First-principles data

crystal & case & functional & remark & result \\
\hline
α-cristobalite SiO2(101) with 4.9 single silanols per nm² & etch step (*O)3SiF + HF(g) + H2O(g) → (*O)2SiF2 + *OH + H2O(g) (HF breaking the Si-O back bond, with H2O as the proton's relay), 1.63 nm² cell & ωB97M-V//r2SCAN+rVV10 & not checked against measurements; a better way to the gas may need less & E$_{des}$ of the gaseous product 0.51 eV \\
H-passivated Si(100)-(2×1), each dimer atom bonded to one H & reaction Si-H* + Ir(acac)3 → Si-Ir(acac)2* + Hacac (ligand exchange on a hydrogen-ended surface), 1.18 nm² cell & rev-vdW-DF2//r2SCAN+rVV10 & not checked against measurements & product desorption energy 0.84 eV \\